Simulation summary

r2SCAN+rVV10 predicts that Cs7BiTe (space group Amm2) has a non-dispersion part of the exfoliation energy of 10.6 meV/Å^2.